Simulation summary

When an O atom (neighbours Ga at 1.89 Å (which has 5 O), Ga at 2.00 Å (5 O), Zn at 2.06 Å (5 O), Ga at 2.07 Å (5 O); 3.49 Å from the defect) at interstitial H (charge -1; as H on metal; nearest metals Ga at 1.6 Å, Ga at 2.7 Å, Ga at 3.2 Å, Ga at 3.2 Å and Zn at 3.4 Å) in amorphous Ga-Zn-O with Ga:Zn = 5:1 is calculated with r2SCAN meta-GGA (remark: not checked against measurements; a learned potential made the glass; usually not the lowest form at this charge; includes a lasting rearrangement of the glass; without the cell's charged background, about 0.2 eV higher per unit of positive charge; with the core hole its sign may differ), the O 1s binding energy shift in the initial-state approximation, relative to the O mean in the pristine film is -0.67 eV and the initial-state chemical shift of the O 1s XPS binding energy from the same atom's defect-free value is -0.47 eV.
We ran r²SCAN on r²SCAN+rVV10 geometries on intact adsorbed Mo(C6H6)2 on dried amorphous SiO2 substrate with exposed, strained silicon sites and 1.4 × 10¹⁴ free OH groups per cm² (areal coverage of 0.69 per square nanometer) (remark: one small patch, and a learned potential made the glass; the surface is metastable, as it has a lower form) and found that its adsorption-induced vacuum level shift ΔE_vac (relative to the surface without adsorbate) is -1.59 eV.